- ordered Ba0.5Ca0.5Cl2 (space group P2/c, monoclinic): r2SCAN+rVV10 density 2.97 g/cm³, cohesive energy 4.51 eV/atom